Relaxed structures from a DFT study of I on Se's site in Zn4SeS3 (P-43m)

They can include metastable forms and reference structures, such as a clean host or a free molecule. Learned potentials proposed many of the starting structures, and made any amorphous part.

A periodic cell (IS18Se5Zn24, charge +1), relaxed in r2SCAN:
48
Lattice="-5.4591 -5.4591 5.4591 -5.4591 5.4591 5.4591 -5.4591 0 -10.9182" pbc="T T T"
Zn -6.835 1.379 -6.849
S -8.163 -2.705 -5.47
Se -5.447 -0.006 -5.46
S -8.166 2.708 -5.451
Zn -9.508 1.387 -4.052
Zn -6.837 -1.378 -4.044
Zn -9.35 -3.895 -3.895
S -13.626 0.011 -2.75
S -2.755 -0.008 -2.758
S -10.924 -2.705 -2.708
S -5.457 -2.727 -2.731
S -8.184 0.003 -2.728
S -10.906 2.71 -2.709
Zn -6.845 -4.038 -1.385
Zn -9.506 -1.374 -1.38
Zn -4.078 -1.394 -1.405
Zn -12.3 1.378 -1.374
Zn -6.864 1.415 -1.411
Zn -9.51 4.06 -1.383
S -8.188 -2.722 -0.002
Se -10.906 0.002 0.018
Se -5.47 0.004 -0.024
S -8.188 2.727 -0.003
Zn -9.533 -4.037 1.38
Zn -12.298 -1.395 1.4
Zn -6.87 -1.372 1.377
Zn -9.512 1.415 1.405
Zn -4.077 1.378 1.37
Zn -6.866 4.06 1.379
S -10.919 -2.725 2.727
S -5.451 -2.704 2.702
S -8.194 0.004 2.723
S -2.75 0.011 2.746
S -5.471 2.709 2.703
S -13.621 -0.01 2.751
Zn -7.026 -3.896 3.89
Zn -3.901 3.899 3.899
Zn -9.538 -1.378 4.041
Zn -6.868 1.386 4.049
Zn -4.079 -1.389 4.078
S -8.211 2.709 5.445
I -5.459 -5.457 5.457
S -8.212 -2.705 5.465
Se -10.929 -0.004 5.455
Se -5.457 0.019 5.457
Zn -6.837 -1.389 6.837
Zn -9.541 1.38 6.846
Zn -7.018 3.899 7.016

A periodic cell (IS18Se5Zn24, charge -1), relaxed in r2SCAN with forces of up to 0.11 eV/Å left:
48
Lattice="-5.4591 -5.4591 5.4591 -5.4591 5.4591 5.4591 -5.4591 0 -10.9182" pbc="T T T"
Zn -6.963 -1.506 -9.376
Zn -6.835 1.331 -6.831
S -8.158 -2.745 -5.622
Se -10.905 -0.002 -5.454
S -8.173 2.705 -5.495
I -10.833 -5.372 -5.381
Se -5.515 -0.086 -5.393
Zn -4.102 1.345 -4.059
Zn -9.509 1.454 -4.064
Zn -6.985 -1.554 -3.878
Zn -8.803 -3.328 -3.355
S -11.077 -2.745 -2.731
S -2.706 0 -2.72
S -8.175 0.151 -2.72
S -10.933 2.697 -2.71
Zn -7.066 -3.828 -1.602
Zn -9.364 -1.539 -1.537
Zn -4.001 -1.387 -1.37
Zn -12.289 1.323 -1.393
Zn -6.858 1.495 -1.405
Zn -9.533 4.03 -1.359
Se -10.852 -0.074 -0.05
Se -5.475 -0.002 -0.028
S -8.176 2.73 0.046
S -8.205 -2.724 0.162
Zn -4.078 1.392 1.347
Zn -12.29 -1.418 1.379
Zn -6.865 -1.363 1.427
Zn -9.504 1.353 1.374
Zn -6.837 4.107 1.359
S -10.88 -2.726 2.724
S -5.453 -2.708 2.707
S -13.663 -0.182 2.723
S -2.774 0.015 2.713
S -10.739 2.734 2.743
S -5.463 2.73 2.695
S -8.165 0.018 2.765
Zn -6.967 -3.925 3.951
Zn -4.056 -1.407 4.055
Zn -9.586 -1.322 4.056
Zn -6.836 1.407 4.073
S -8.247 -2.686 5.423
Se -11.023 0.094 5.371
S -8.176 2.713 5.489
Zn -6.881 -1.407 6.835
Zn -9.588 1.363 6.811
S -8.211 0.007 8.129
Zn -9.395 -1.513 9.386

A periodic cell (IS18Se5Zn24, charge -3), relaxed in r2SCAN:
48
Lattice="-5.4591 -5.4591 5.4591 -5.4591 5.4591 5.4591 -5.4591 0 -10.9182" pbc="T T T"
Zn -6.885 1.325 -6.917
Zn -9.577 -1.421 -6.717
Se -5.371 0.008 -5.523
S -8.251 2.585 -5.489
S -8.109 -2.692 -5.435
Zn -6.771 -1.344 -4.06
Zn -9.589 1.304 -4.087
Zn -8.875 -3.522 -3.366
S -11.037 -2.769 -2.756
S -2.784 -0.035 -2.767
S -8.122 0.062 -2.751
S -5.528 2.702 -2.773
S -10.939 2.65 -2.732
Zn -7.193 -3.668 -1.618
Zn -9.155 -1.752 -1.619
Zn -9.508 3.986 -1.478
Zn -12.32 1.357 -1.35
Zn -6.828 1.389 -1.356
Zn -4.079 -1.336 -1.333
Se -10.845 -0.122 -0.123
I -16.337 0 0.005
S -8.241 2.682 -0.036
Se -5.364 0.124 0.105
S -8.136 -2.625 0.338
Zn -12.321 -1.499 1.223
Zn -9.592 1.36 1.337
Zn -6.939 4.07 1.313
Zn -9.539 -4.044 1.44
Zn -6.796 -1.214 1.524
Zn -3.766 1.733 1.611
S -13.62 -0.273 2.623
S -5.437 -2.668 2.731
S -5.772 2.722 2.743
S -10.8 2.8 2.708
S -2.784 -0.141 2.785
S -8.277 0.073 2.76
Zn -3.571 3.424 3.373
Zn -6.929 -4.006 3.841
Zn -9.701 -1.308 3.973
Zn -6.929 1.362 4.156
S -8.282 -2.707 5.107
Se -11.104 0.11 5.355
S -8.27 2.726 5.488
Se -5.624 -0.122 5.573
Zn -9.644 1.39 6.813
Zn -7.326 -1.746 7.05
Zn -6.966 3.924 6.964
S -8.295 0.187 8.211

A periodic cell (IS18Se5Zn24, charge -2, atomic moments summing to 0.5 μB), relaxed in r2SCAN:
48
Lattice="-5.4591 -5.4591 5.4591 -5.4591 5.4591 5.4591 -5.4591 0 -10.9182" pbc="T T T"
Zn -9.527 -1.409 -6.846
Zn -6.852 1.337 -6.848
S -8.153 -2.713 -5.557
Se -5.473 -0.052 -5.413
S -8.168 2.666 -5.445
Zn -9.518 1.417 -4.051
Zn -4.105 1.38 -4.026
Zn -12.372 3.964 -3.972
Zn -6.932 -1.502 -3.906
Zn -8.854 -3.372 -3.373
S -11.057 -2.721 -2.726
S -2.732 0.023 -2.721
S -8.164 0.114 -2.694
S -10.936 2.677 -2.707
S -5.463 2.723 -2.711
Zn -7.16 -3.702 -1.651
Zn -9.354 -1.559 -1.507
Zn -12.308 1.339 -1.372
Zn -9.54 4.012 -1.38
Zn -4.017 -1.345 -1.348
Zn -6.837 1.446 -1.347
Se -10.866 -0.063 -0.027
I -16.264 0.014 0.002
S -8.203 2.72 0.024
Se -5.399 0.065 0.061
S -8.197 -2.673 0.225
Zn -6.892 4.128 1.34
Zn -12.308 -1.434 1.38
Zn -9.51 1.371 1.392
Zn -6.831 -1.307 1.46
Zn -3.964 1.555 1.515
S -5.451 -2.694 2.717
S -13.668 -0.203 2.723
S -2.741 -0.053 2.733
S -5.652 2.736 2.706
S -8.213 0.013 2.775
S -10.746 2.772 2.75
Zn -3.533 3.474 3.439
Zn -6.918 -3.963 3.965
Zn -9.619 -1.334 4.066
Zn -6.91 1.405 4.098
S -8.224 -2.678 5.357
Se -11.061 0.11 5.356
Se -5.472 -0.004 5.471
S -8.214 2.732 5.495
Zn -9.618 1.381 6.799
Zn -6.95 -1.414 6.865
S -8.221 0.1 8.13

A periodic cell (IS18Se5Zn24, atomic moments summing to 0.5 μB), relaxed in r2SCAN with forces of up to 0.11 eV/Å left:
48
Lattice="-5.4591 -5.4591 5.4591 -5.4591 5.4591 5.4591 -5.4591 0 -10.9182" pbc="T T T"
Zn -6.911 1.456 -6.897
Se -5.48 0.033 -5.495
S -8.17 -2.692 -5.446
S -8.171 2.704 -5.361
Zn -6.835 -1.358 -4.055
Zn -12.353 -1.418 -4.023
Zn -9.523 1.367 -4.037
Zn -9.386 -3.941 -3.938
S -2.764 0.004 -2.769
S -10.885 -2.708 -2.716
S -5.461 -2.717 -2.737
S -8.177 -0.003 -2.709
S -10.889 2.727 -2.713
S -5.456 2.73 -2.72
Zn -6.841 -4.034 -1.382
Zn -9.499 -1.385 -1.378
Zn -4.085 -1.374 -1.413
Zn -12.308 1.435 -1.38
Zn -6.855 1.406 -1.394
Zn -9.523 4.083 -1.385
S -8.181 -2.72 0.01
Se -10.922 0.006 0.006
Se -5.439 0.03 0.005
S -8.207 2.73 -0.018
Zn -9.547 -4.042 1.372
Zn -12.298 -1.391 1.424
Zn -6.863 -1.357 1.377
Zn -9.523 1.413 1.398
Zn -4.033 1.448 1.43
Zn -6.889 4.064 1.37
S -5.473 -2.692 2.709
S -8.209 0 2.717
S -2.748 -0.025 2.736
S -5.558 2.702 2.698
S -13.618 0.005 2.761
Zn -6.98 -3.947 3.918
Zn -9.534 -1.384 4.047
Zn -4.078 -1.395 4.077
Zn -6.878 1.37 4.061
S -8.195 -2.713 5.425
S -8.215 2.728 5.416
Se -10.92 0.008 5.466
Se -5.479 -0.012 5.476
Zn -9.535 1.439 6.851
Zn -6.992 3.907 6.98
S -8.164 0.107 8.163
Zn -8.967 -1.946 8.963
I -10.838 -0.078 10.836

A periodic cell (IS18Se5Zn24, atomic moments summing to 0.4 μB), relaxed in r2SCAN:
48
Lattice="-5.4591 -5.4591 5.4591 -5.4591 5.4591 5.4591 -5.4591 0 -10.9182" pbc="T T T"
Zn -9.221 3.746 -7.155
Zn -6.879 1.46 -6.882
Se -5.472 0.024 -5.488
S -8.177 -2.699 -5.442
S -8.158 2.714 -5.383
Zn -6.836 -1.37 -4.054
Zn -9.504 1.362 -4.046
Zn -9.386 -3.941 -3.928
S -13.622 0.043 -2.753
S -2.762 0.008 -2.769
S -10.895 -2.697 -2.718
S -5.462 -2.725 -2.744
S -8.17 -0.006 -2.713
S -10.842 2.71 -2.702
Zn -6.834 -4.037 -1.377
Zn -9.507 -1.371 -1.376
Zn -4.087 -1.379 -1.429
Zn -6.855 1.405 -1.397
Zn -12.331 1.453 -1.413
Zn -9.498 4.077 -1.374
S -8.189 -2.72 -0.002
Se -10.936 0.022 -0.006
Se -5.441 0.021 0.001
S -8.187 2.727 -0.001
Zn -9.544 -4.038 1.374
Zn -12.29 -1.377 1.425
Zn -6.87 -1.37 1.373
Zn -9.523 1.406 1.394
Zn -4.045 1.452 1.407
Zn -6.876 4.08 1.371
S -10.917 -2.726 2.739
S -5.48 -2.697 2.713
S -8.207 -0.006 2.709
S -2.754 0.044 2.748
S -5.531 2.711 2.697
S -13.615 0.008 2.764
Zn -6.989 -3.941 3.924
Zn -9.541 -1.372 4.049
Zn -4.051 -1.407 4.047
Zn -6.871 1.363 4.041
S -8.199 -2.699 5.436
S -8.218 2.713 5.376
Se -10.903 0.025 5.482
Se -5.458 -0.008 5.456
I -5.459 5.37 5.457
Zn -6.865 -1.406 6.865
Zn -9.496 1.46 6.878
Zn -7.158 3.742 7.154

A periodic cell (IS36Se11Zn48, charge +1), relaxed in r2SCAN:
96
Lattice="5.4591 10.9182 5.4591 5.4591 5.4591 -10.9182 -5.4591 10.9182 -5.4591" pbc="T T T"
S 0.013 13.627 -13.62
Zn 1.398 14.986 -12.283
S 2.709 8.21 -10.906
Se 0.003 10.919 -10.911
S 2.73 13.641 -10.92
Se 0.001 16.377 -10.902
S 2.73 19.106 -10.914
Zn 4.064 9.547 -9.517
Zn 1.407 12.319 -9.511
Zn -1.407 14.972 -9.522
Zn 4.051 14.972 -9.524
Zn 1.407 17.78 -9.506
Zn 4.049 20.436 -9.522
S 2.71 5.466 -8.158
S 5.455 8.215 -8.162
S -2.699 10.926 -8.206
S 2.727 10.919 -8.185
S -0.004 13.644 -8.197
S 5.456 13.647 -8.187
S 2.73 16.372 -8.195
S 5.452 19.108 -8.194
S 2.725 21.833 -8.189
Zn 1.397 9.512 -6.867
Zn 4.051 12.322 -6.857
Zn 1.394 14.974 -6.875
Zn 6.829 14.982 -6.858
Zn 4.049 17.775 -6.873
Zn 1.389 20.428 -6.872
Zn 6.829 20.451 -6.871
Zn 4.072 6.857 -6.826
Zn 6.872 9.546 -6.826
Zn -1.366 12.317 -6.846
Zn 4.048 23.203 -6.84
Se 0.007 5.46 -5.455
S 2.722 8.184 -5.463
I -5.454 10.907 -5.453
Se 0.016 10.917 -5.459
Se 5.443 10.918 -5.456
S 8.164 13.623 -5.465
S -2.703 13.674 -5.463
S 2.719 13.651 -5.466
Se 0.004 16.378 -5.475
Se 5.447 16.379 -5.462
S 2.729 19.11 -5.469
S 2.73 24.556 -5.46
S -2.702 8.169 -5.446
Zn 1.407 6.859 -4.052
Zn -1.364 9.526 -4.062
Zn 4.043 9.514 -4.066
Zn 1.412 12.321 -4.053
Zn 4.047 14.969 -4.07
Zn 1.414 17.75 -4.09
Zn 6.835 17.762 -4.062
Zn 4.079 20.416 -4.086
Zn 6.828 12.29 -4.045
Zn -1.365 15.005 -4.047
Zn -3.89 12.492 -3.89
Zn 9.346 14.8 -3.881
S 0.012 2.751 -2.75
S -0.006 19.083 -2.754
S -2.728 5.455 -2.728
S 2.733 5.459 -2.733
S 0 8.182 -2.729
S 5.452 8.192 -2.74
S -2.71 10.91 -2.711
S 2.724 10.913 -2.73
S 0.005 13.646 -2.729
S 5.45 13.65 -2.73
S -2.725 16.379 -2.726
S 2.729 16.374 -2.735
S 5.458 19.098 -2.729
Zn 1.576 20.261 -1.571
Zn 1.402 4.088 -1.396
Zn -1.397 6.856 -1.398
Zn 4.061 6.863 -1.41
Zn 1.396 9.512 -1.409
Zn -1.378 12.33 -1.378
Zn 4.047 12.315 -1.41
Zn 1.397 14.977 -1.411
Zn 6.831 14.956 -1.379
Zn -1.391 17.749 -1.391
Zn 4.078 17.744 -1.412
Se 0.007 5.467 0.006
S 2.732 8.187 -0.003
Se -0.006 10.906 -0.007
Se 5.457 10.92 -0.012
S 2.725 13.648 -0.007
Se 0.004 16.369 0.003
Zn 1.411 6.867 1.411
Zn 4.061 9.524 1.369
Zn 1.367 12.327 1.367
Zn 6.857 12.303 1.378
Zn 4.047 14.992 1.37
Zn 1.399 17.752 1.399
S 2.706 10.916 2.706
Zn 3.895 12.486 3.895

A periodic cell (IS36Se11Zn48, charge -1), relaxed in r2SCAN:
96
Lattice="5.4591 10.9182 5.4591 5.4591 5.4591 -10.9182 -5.4591 10.9182 -5.4591" pbc="T T T"
I 0.082 16.449 -16.289
Zn 2.099 18.483 -14.273
S 2.702 16.2 -13.67
S 2.725 10.934 -13.648
Zn 4.066 12.335 -12.307
Zn 1.39 14.939 -12.302
Zn 4.063 23.279 -12.308
Se 5.352 16.466 -11.021
Se 0.002 10.923 -10.917
Se 5.456 10.915 -10.919
S 2.728 13.633 -10.901
Se 0 16.378 -10.92
Se 5.446 21.829 -10.927
S 2.712 19.125 -10.753
Zn 4.064 15.034 -9.56
Zn 6.79 17.741 -9.584
Zn 4.033 9.521 -9.527
Zn 1.413 12.324 -9.505
Zn -1.391 14.996 -9.511
Zn 1.384 17.759 -9.459
Zn 4.056 20.455 -9.463
Zn 6.84 23.223 -9.535
S 0.019 8.196 -8.199
S 5.298 8.174 -8.185
S 2.717 10.925 -8.192
S 8.184 11.061 -8.18
S 0.011 13.649 -8.21
S 5.428 13.675 -8.213
S 2.706 16.349 -8.161
S 8.15 16.362 -8.224
S 5.469 19.1 -8.185
S 2.7 21.856 -8.168
S 5.431 24.52 -8.165
Zn 7.013 9.368 -6.999
Zn 9.397 17.853 -6.976
Zn -1.381 12.307 -6.898
Zn 4.093 12.285 -6.867
Zn 6.833 14.965 -6.872
Zn 4.039 17.772 -6.885
Zn 1.381 20.42 -6.875
Zn 6.841 20.449 -6.879
Zn 4.017 6.847 -6.836
Zn 1.405 9.537 -6.848
Zn 1.363 14.969 -6.818
Zn 4.017 23.22 -6.828
S -2.73 13.634 -5.619
Se -0.006 5.464 -5.452
Se 5.51 10.846 -5.532
Se -0.003 10.92 -5.456
S 2.755 13.625 -5.49
Se 5.443 16.374 -5.472
S 2.713 19.09 -5.476
S 8.155 19.112 -5.483
S 2.715 2.735 -5.435
S 2.705 8.19 -5.445
S 8.158 13.651 -5.444
Se -0.088 16.291 -5.4
Zn -1.388 9.482 -4.068
Zn 4.095 9.507 -4.09
Zn 1.46 12.298 -4.072
Zn 6.802 12.269 -4.089
Zn 4.04 14.961 -4.076
Zn 1.36 17.719 -4.123
Zn 6.842 17.766 -4.081
Zn 4.072 20.406 -4.096
Zn 1.409 6.865 -4.044
Zn -1.554 14.809 -3.875
Zn 9.394 14.866 -3.925
S 2.745 16.398 -2.758
S 0.005 19.103 -2.763
S 2.747 21.819 -2.779
S 2.723 5.466 -2.742
S 0.012 8.174 -2.729
S 5.425 8.164 -2.7
S 2.755 10.887 -2.747
S 5.439 13.633 -2.74
S 0.174 13.662 -2.738
S 8.133 16.362 -2.704
Zn -1.603 12.559 -1.604
Zn 1.516 20.32 -1.526
Zn 1.391 4.062 -1.424
Zn 4.048 6.822 -1.363
Zn 1.352 9.573 -1.394
Zn 4.032 12.312 -1.417
Zn 6.819 14.946 -1.38
Zn 1.456 14.997 -1.396
Zn 4.085 17.762 -1.438
S 2.703 8.217 -0.031
Se 5.443 10.914 -0.013
S 2.732 13.639 0.015
S 2.746 19.064 -0.027
Zn 1.384 6.907 1.385
Zn 4.042 9.506 1.375
Zn 6.833 12.306 1.389
Zn 4.036 14.987 1.388
S 5.432 13.652 2.702

A periodic cell (IS18Se5Zn24, charge -1), relaxed in r2SCAN:
48
Lattice="-5.4591 -5.4591 5.4591 -5.4591 5.4591 5.4591 -5.4591 0 -10.9182" pbc="T T T"
S -8.191 -0.133 -8.155
Zn -7.022 1.599 -7.029
Zn -9.549 -1.403 -6.77
Se -5.517 0.11 -5.536
S -8.12 -2.671 -5.405
Se -10.975 -0.063 -5.351
S -8.201 2.735 -5.283
Zn -6.788 -1.306 -4.045
Zn -9.509 1.348 -4.021
Zn -9.312 -3.962 -3.931
Zn -12.441 -1.545 -3.865
Zn -12.416 3.864 -3.927
S -2.765 0.006 -2.786
S -10.742 -2.707 -2.688
S -5.433 -2.686 -2.713
S -8.127 0.021 -2.671
S -13.625 0.201 -2.705
S -10.841 2.731 -2.687
Zn -14.252 -2.079 -2.107
Zn -6.8 -4.016 -1.351
Zn -4.073 -1.33 -1.373
Zn -6.806 1.419 -1.351
Zn -12.28 1.468 -1.362
Zn -9.527 4.128 -1.355
Zn -9.433 -1.363 -1.341
I -16.278 -0.067 -0.058
Se -10.902 0.013 0.028
S -8.201 2.749 -0.014
S -8.13 -2.701 0.051
Se -5.365 0.101 0.078
Zn -9.549 -4.039 1.359
Zn -12.289 -1.403 1.442
Zn -6.815 -1.311 1.396
Zn -9.504 1.432 1.416
Zn -6.875 4.052 1.391
Zn -3.879 1.557 1.565
S -5.457 -2.673 2.723
S -8.189 0.022 2.73
S -10.889 -2.721 2.751
S -13.566 0.01 2.802
S -5.59 2.732 2.753
Zn -6.948 -3.97 3.889
Zn -9.507 -1.373 4.045
Zn -6.835 1.354 4.101
S -8.157 -2.716 5.35
S -8.198 2.737 5.409
Se -10.885 0.011 5.495
Zn -9.502 1.477 6.872

A periodic cell (IS18Se5Zn24, charge +1), relaxed in HSE06:
48
Lattice="-5.4591 -5.4591 5.4591 -5.4591 5.4591 5.4591 -5.4591 0 -10.9182" pbc="T T T"
Zn -6.835 1.379 -6.849
S -8.163 -2.705 -5.47
Se -5.447 -0.006 -5.46
S -8.166 2.708 -5.451
Zn -9.508 1.387 -4.052
Zn -6.837 -1.378 -4.044
Zn -9.35 -3.895 -3.895
S -13.626 0.011 -2.75
S -2.755 -0.008 -2.758
S -10.924 -2.705 -2.708
S -5.457 -2.727 -2.731
S -8.184 0.003 -2.728
S -10.906 2.71 -2.709
Zn -6.845 -4.038 -1.385
Zn -9.506 -1.374 -1.38
Zn -4.078 -1.394 -1.405
Zn -12.3 1.378 -1.374
Zn -6.864 1.415 -1.411
Zn -9.51 4.06 -1.383
S -8.188 -2.722 -0.002
Se -10.906 0.002 0.018
Se -5.47 0.004 -0.024
S -8.188 2.727 -0.003
Zn -9.533 -4.037 1.38
Zn -12.298 -1.395 1.4
Zn -6.87 -1.372 1.377
Zn -9.512 1.415 1.405
Zn -4.077 1.378 1.37
Zn -6.866 4.06 1.379
S -10.919 -2.725 2.727
S -5.451 -2.704 2.702
S -8.194 0.004 2.723
S -2.75 0.011 2.746
S -5.471 2.709 2.703
S -13.621 -0.01 2.751
Zn -7.026 -3.896 3.89
Zn -3.901 3.899 3.899
Zn -9.538 -1.378 4.041
Zn -6.868 1.386 4.049
Zn -4.079 -1.389 4.078
S -8.211 2.709 5.445
I -5.459 -5.457 5.457
S -8.212 -2.705 5.465
Se -10.929 -0.004 5.455
Se -5.457 0.019 5.457
Zn -6.837 -1.389 6.837
Zn -9.541 1.38 6.846
Zn -7.018 3.899 7.016

A periodic cell (IS18Se5Zn24, net moment 1 μB), relaxed in HSE06:
48
Lattice="-5.4591 -5.4591 5.4591 -5.4591 5.4591 5.4591 -5.4591 0 -10.9182" pbc="T T T"
Zn -6.915 1.458 -6.902
Se -5.485 0.035 -5.501
S -8.166 -2.691 -5.447
S -8.176 2.707 -5.353
Zn -6.834 -1.351 -4.056
Zn -12.359 -1.424 -4.015
Zn -9.532 1.363 -4.042
Zn -9.386 -3.949 -3.949
S -2.767 0.006 -2.772
S -10.873 -2.712 -2.717
S -5.461 -2.715 -2.737
S -8.178 0.002 -2.709
S -10.89 2.726 -2.71
S -5.458 2.731 -2.722
Zn -6.836 -4.036 -1.377
Zn -9.5 -1.379 -1.375
Zn -4.086 -1.371 -1.41
Zn -12.303 1.429 -1.374
Zn -6.852 1.406 -1.39
Zn -9.525 4.088 -1.386
S -8.179 -2.717 0.011
Se -10.921 0.008 0.009
Se -5.434 0.032 0.008
S -8.208 2.733 -0.019
Zn -9.554 -4.043 1.365
Zn -12.299 -1.387 1.421
Zn -6.861 -1.35 1.377
Zn -9.523 1.412 1.396
Zn -4.028 1.449 1.435
Zn -6.888 4.067 1.37
S -5.473 -2.691 2.708
S -8.208 0.004 2.721
S -2.744 -0.043 2.733
S -5.565 2.706 2.702
S -13.617 0.009 2.76
Zn -6.974 -3.955 3.919
Zn -9.536 -1.382 4.047
Zn -4.084 -1.395 4.084
Zn -6.874 1.368 4.068
S -8.193 -2.715 5.415
S -8.218 2.728 5.418
I -5.372 5.371 5.368
Se -10.919 0.004 5.467
Se -5.485 -0.018 5.482
Zn -9.542 1.433 6.846
Zn -6.981 3.905 6.97
S -8.167 0.118 8.166
Zn -8.969 -1.943 8.965

A periodic cell (IS18Se5Zn24, charge -1), relaxed in HSE06 with forces of up to 0.11 eV/Å left:
48
Lattice="-5.4591 -5.4591 5.4591 -5.4591 5.4591 5.4591 -5.4591 0 -10.9182" pbc="T T T"
Zn -6.954 -1.497 -9.381
Zn -6.832 1.325 -6.823
S -8.159 -2.748 -5.622
Se -10.901 0.005 -5.452
S -8.178 2.711 -5.498
I -10.822 -5.364 -5.365
Se -5.531 -0.095 -5.373
Zn -4.108 1.338 -4.05
Zn -9.515 1.46 -4.062
Zn -7.004 -1.571 -3.849
Zn -8.856 -3.383 -3.407
S -11.074 -2.745 -2.731
S -2.702 -0.002 -2.715
S -8.175 0.159 -2.718
S -10.933 2.705 -2.704
Zn -7.087 -3.794 -1.625
Zn -9.333 -1.556 -1.549
Zn -4.001 -1.389 -1.371
Zn -12.282 1.31 -1.394
Zn -6.851 1.501 -1.398
Zn -9.539 4.038 -1.343
Se -10.835 -0.088 -0.067
Se -5.473 0 -0.026
S -8.174 2.733 0.051
S -8.206 -2.729 0.174
Zn -6.83 4.121 1.349
Zn -12.279 -1.417 1.365
Zn -6.856 -1.368 1.432
Zn -9.499 1.34 1.367
Zn -4.082 1.396 1.36
S -10.879 -2.721 2.727
S -5.444 -2.712 2.713
S -13.665 -0.186 2.718
S -2.769 0.019 2.715
S -10.732 2.727 2.736
S -5.473 2.739 2.699
S -8.16 0.014 2.767
Zn -6.957 -3.932 3.958
Zn -4.058 -1.397 4.056
Zn -9.584 -1.321 4.061
Zn -6.837 1.406 4.074
S -8.243 -2.691 5.43
Se -11.032 0.109 5.35
S -8.169 2.718 5.488
Zn -6.877 -1.399 6.831
Zn -9.59 1.364 6.798
S -8.216 0.009 8.125
Zn -9.409 -1.5 9.393

A periodic cell (IS18Se5Zn24, charge -3), relaxed in HSE06:
48
Lattice="-5.4591 -5.4591 5.4591 -5.4591 5.4591 5.4591 -5.4591 0 -10.9182" pbc="T T T"
Zn -6.888 1.328 -6.918
Zn -9.582 -1.405 -6.714
S -8.112 -2.693 -5.451
Se -5.379 0.009 -5.517
S -8.245 2.591 -5.481
Zn -6.784 -1.347 -4.057
Zn -9.603 1.303 -4.097
Zn -8.889 -3.541 -3.394
S -11.037 -2.765 -2.759
S -2.78 -0.041 -2.769
S -8.14 0.061 -2.751
S -5.54 2.71 -2.771
S -10.945 2.649 -2.73
Zn -7.192 -3.665 -1.616
Zn -9.15 -1.763 -1.62
Zn -9.514 3.987 -1.472
Zn -6.827 1.383 -1.355
Zn -4.081 -1.332 -1.324
Zn -12.315 1.34 -1.347
Se -10.816 -0.129 -0.138
I -16.313 0.008 0.005
S -8.237 2.679 -0.034
Se -5.351 0.146 0.124
S -8.134 -2.626 0.345
Zn -12.312 -1.482 1.215
Zn -9.591 1.356 1.339
Zn -6.926 4.069 1.307
Zn -9.546 -4.043 1.447
Zn -6.783 -1.213 1.531
Zn -3.761 1.738 1.611
S -13.615 -0.27 2.633
S -5.432 -2.675 2.744
S -5.766 2.714 2.737
S -10.802 2.802 2.71
S -2.78 -0.142 2.775
S -8.267 0.076 2.762
Zn -3.59 3.444 3.397
Zn -6.922 -4.018 3.855
Zn -9.702 -1.302 3.967
Zn -6.918 1.36 4.16
S -8.278 -2.701 5.102
Se -11.119 0.114 5.333
S -8.271 2.718 5.487
Se -5.646 -0.136 5.588
Zn -9.658 1.382 6.803
Zn -6.956 3.929 6.946
Zn -7.332 -1.745 7.051
S -8.298 0.188 8.203

A periodic cell (IS18Se5Zn24, charge -2, net moment 1 μB), relaxed in HSE06 with forces of up to 0.12 eV/Å left:
48
Lattice="-5.4591 -5.4591 5.4591 -5.4591 5.4591 5.4591 -5.4591 0 -10.9182" pbc="T T T"
S -8.193 -0.049 -8.181
Zn -9.524 -1.403 -6.842
Zn -6.854 1.337 -6.837
S -8.154 -2.717 -5.557
Se -5.49 -0.072 -5.407
Se -10.931 -0.013 -5.439
S -8.174 2.672 -5.438
Zn -9.525 1.415 -4.05
Zn -4.113 1.376 -4.039
Zn -12.366 3.971 -3.98
Zn -6.936 -1.511 -3.902
Zn -8.884 -3.397 -3.399
S -11.068 -2.716 -2.721
S -2.738 0.025 -2.728
S -8.164 0.111 -2.698
S -10.935 2.686 -2.708
S -5.455 2.728 -2.714
Zn -7.164 -3.696 -1.661
Zn -9.339 -1.574 -1.516
Zn -12.299 1.337 -1.368
Zn -6.838 1.452 -1.353
Zn -9.541 4.016 -1.376
Zn -4.014 -1.335 -1.336
Se -10.854 -0.086 -0.053
I -16.219 0 0.005
S -8.207 2.716 0.032
Se -5.403 0.084 0.066
S -8.188 -2.677 0.23
Zn -6.888 4.139 1.331
Zn -12.298 -1.427 1.371
Zn -9.527 1.359 1.384
Zn -6.823 -1.304 1.464
Zn -3.959 1.554 1.515
S -5.452 -2.701 2.73
S -13.669 -0.203 2.716
S -5.648 2.742 2.703
S -8.211 0.021 2.776
S -10.736 2.777 2.755
Zn -3.543 3.486 3.456
Zn -6.913 -3.982 3.981
Zn -9.628 -1.316 4.067
Zn -6.895 1.4 4.104
Se -11.078 0.139 5.341
S -8.231 -2.673 5.351
S -8.212 2.722 5.496
Zn -9.624 1.377 6.801
Zn -6.956 -1.411 6.862
S -8.222 0.101 8.14

A periodic cell (IS18Se5Zn24, charge +1), relaxed in DD-RSH-CAM:
48
Lattice="-5.4591 -5.4591 5.4591 -5.4591 5.4591 5.4591 -5.4591 0 -10.9182" pbc="T T T"
Zn -6.836 1.379 -6.847
S -8.169 -2.706 -5.474
Se -5.45 -0.002 -5.466
S -8.165 2.716 -5.447
Zn -6.837 -1.376 -4.053
Zn -9.514 1.385 -4.061
Zn -9.357 -3.896 -3.899
S -2.748 -0.009 -2.75
S -10.93 -2.704 -2.712
S -5.464 -2.731 -2.733
S -13.63 0.017 -2.743
S -8.189 0.001 -2.734
S -10.902 2.713 -2.712
Zn -6.843 -4.049 -1.381
Zn -9.512 -1.372 -1.379
Zn -4.083 -1.395 -1.406
Zn -12.295 1.379 -1.372
Zn -6.862 1.407 -1.41
Zn -9.512 4.061 -1.381
S -8.188 -2.725 -0.003
Se -10.91 0.004 0.018
Se -5.465 0.003 -0.022
S -8.189 2.721 -0.002
Zn -9.532 -4.048 1.377
Zn -12.294 -1.393 1.403
Zn -6.864 -1.373 1.375
Zn -9.514 1.407 1.407
Zn -4.082 1.381 1.367
Zn -6.866 4.061 1.377
S -10.913 -2.733 2.727
S -5.445 -2.703 2.708
S -13.629 -0.008 2.747
S -8.186 0 2.729
S -2.747 0.016 2.736
S -5.474 2.714 2.707
Zn -7.02 -3.896 3.894
Zn -3.903 3.899 3.901
Zn -9.54 -1.376 4.048
Zn -4.078 -1.381 4.079
Zn -6.862 1.386 4.056
S -8.21 2.716 5.444
I -5.458 -5.455 5.455
S -8.207 -2.705 5.468
Se -10.926 -0.004 5.462
Se -5.46 0.014 5.457
Zn -6.839 -1.381 6.837
Zn -9.542 1.381 6.842
Zn -7.013 3.9 7.013
